Simulation summary

| crystal | space group | system | theory | computed energy gap [eV] |
|---|---|---|---|---|
| triclinic Cu1 Mo1 Se4 | P-1 | ordered P-1 structure with 0% unlike-atom pairs | r²SCAN | 0.0 |